Simulation summary

InCu3O2 (space group Cmme)
functional: r2SCAN
formation energy: -0.48 eV/atom

BeZnSeTe (space group P3m1)
functional: MACE-MPA-0 (machine-learned potential)
formation energy: -0.48 eV/atom

InAl2PAs2 (space group Imm2)
functional: PBE
formation energy: -0.43 eV/atom

Sr2NiTeO6 (space group P4/mcc)
functional: r2SCAN
remark: not the ground state; doubtful: it includes the strain energy of another functional's geometry
formation energy: -2.00 eV/atom